Simulation summary

We ran r2SCAN on HSE06 geometries on a Fe interstitial defect in wurtzite gallium(III) nitride (space group P6_3mc, #186) (charge +1, spin 3/2, about C3v symmetry, nucleus: Ga with 4 N at 1.94 to 1.95 Å, 4.04 Å from the atom with the most spin, mean of 3 alike) (remark: the isotropic part lacks core polarization; in a test radical the isotropic part was over 25% off the all-electron value) and found that its isotropic ⁶⁹Ga hyperfine coupling a is 38.0 MHz and its axial ⁶⁹Ga hyperfine coupling b (A∥ = a + 2b) is 1.71 MHz.